r2SCAN+rVV10 gives the etch step (*Ge)2(*SiH)GeH + Br(g) → (*Ge)2(*SiH)Ge• + HBr(g) (Br• taking H) on Si0.5Ge0.5(100)-2×1 with one H saturating the dangling bond of each dimer atom (1.22 nm² cell) (remark: one random arrangement of the alloy; without the halogen atom's spin-orbit coupling) a zero-point correction to the reaction energy (from the separated reactants to the separated products) of -0.04 eV.
DFT-r2SCAN gives Ga_{i} in beta-gallia (in its lowest form at each charge) (remark: not checked against measurements) a relaxation volume (charge +1, Fermi level at the valence band top) of 19.6 Å³, a relaxation volume (charge +1, Fermi level at the conduction band bottom) of 26.8 Å³, a slope of the formation energy with tensile biaxial strain in the (001) plane (charge +1, Fermi level at the valence band top) of -307 meV/% and a slope of the formation energy with tensile strain under uniaxial stress along [100] (charge +1, Fermi level at the valence band top) of -101 meV/%.
harmonic transition-state theory on rev-vdW-DF2 gives the reaction Zn(Me-amd)(C2H5)* → Zn(C2H5)* + Me-amd* on Cu(111) (Me-amd: N,N'-dimethylacetamidinate) (remark: this method missed its lab check on barriers; no saddle, as the path falls straight to the products; a reactant or product has no intact minimum) a log10 of the backward rate constant in s⁻¹ (300 °C, per site at unit coverages) of 11.3.
detailed balance with unit sticking on rev-vdW-DF2 gives HF adsorbed on Si/Ti-terminated Ti5Si3(0001) (remark: this method missed its lab check on binding energies; the program warned about an electronic state) a log10 of the desorption rate constant in s⁻¹ (200 °C) of 9.1, a log10 of the desorption rate constant in s⁻¹ (300 °C) of 10.0 and a log10 of the desorption rate constant in s⁻¹ (400 °C) of 10.7.
ωB97M-V//PBE0-D3(BJ) gives the gas-phase reaction SiH3Me + NH3 → SiH2Me(NH2) + H2 (remark: not checked against measurements; the barrier from the reactants' complex may be much higher) an activation enthalpy at 298 K (one step, from separated reactants) of 168.2 kJ/mol, a Gibbs energy of activation at 298 K and 1 bar (one step, from separated reactants) of 207 kJ/mol, a Gibbs energy of activation at 500 K and 1 bar (one step, from separated reactants) of 235 kJ/mol and a Gibbs energy of activation at 700 K and 1 bar (one step, from separated reactants) of 262 kJ/mol.
RPBE on r2SCAN geometries predicts that Co diffusion via vacancies in ditantalum nitride in P-31m (on Ta's site, paired with a vacancy of Ta) (remark: not checked against measurements) has a solute-vacancy binding energy (positive if they attract) of 0.42 eV.
PBE0-D3(BJ)/SMD//B3LYP-D4 predicts that Ta–O bond scission in TaO(OH)2-OTaO(OH)2, a molecular model of Ta2O5, via acidic hydrolysis with H3O⁺ in water (3 further explicit waters, etchant at 1 mol/L, hydrolysis) (remark: this method missed its lab check; the change with temperature is unreliable; the metal has fewer neighbors than in many solids, so may react far more easily than its film; the metal may hold too few waters; ωB97M-V's barriers on metals are below measured ones; forms with a further bridge, which can be much lower, were left out) has a log10 of the Eyring rate per bond in s⁻¹ (80 °C, 1 mol/L of etchant) of 2.1 and a log10 of the Eyring rate per bond in s⁻¹ (160 °C, 1 mol/L of etchant) of 4.0.
rev-vdW-DF2//r2SCAN+rVV10 gives PhSH adsorbed on amorphous SiO2 with 4.1 F per nm² (coverage 0.69 per nm², intact) (remark: not checked against measurements; one small patch, and a learned potential made the glass; the surface is metastable, as it has a lower form) an adsorption energy (negative if bound) of -0.60 eV.
r2SCAN+rVV10 gives polar orthorhombic (Pca21) HfO2 with La on 6.25% of the cation sites, compensating vacancies on 1.56% of the O sites and uncompensated vacancies on 1.56% of the O sites (stress-free, one quasi-random Hf30La2O62 cell, single domain, axis 1 the long one and 3 along the polarization as counted from fluorite) (remark: not checked against measurements) an elastic constant C44 of 93 GPa, an elastic constant C55 of 86 GPa and an elastic constant C66 of 120 GPa.
r2SCAN+rVV10 predicts that the NiAl/AlN/NiAl stack in short circuit ((0001)-oriented wurtzite film, Ni-terminated (001) electrodes) (8 cation planes thick, CsCl-type NiAl strained to fit the film, abrupt single-domain model) (remark: this method missed its lab check; the electrode is strained by up to 6.0%; includes any change in the interface's bonding) has a change in the electron barrier on polarization switching (pointing away from the electrode minus toward it) of 0.60 eV, a change in the electron barrier on polarization switching (pointing away from the electrode minus toward it, scaled to a thick film) of 0.61 eV and an effective screening length of 0.020 Å.
ωB97M-V//ωB97X-D3(BJ) gives gaseous ZrHF2⁻ (singlet, anion of: difluorohydridozirconium) an electronic energy of the triplet relative to the singlet of 0.15 eV.
rev-vdW-DF2 predicts that the step MoOCl4* + Si* → MoOCl3* + SiCl* on the Si-terminated (112) facet of the tetragonal phase of MoSi2 (remark: this method missed its lab check; the surface itself rearranges) has an activation barrier from the separately adsorbed reactants of 0.66 eV.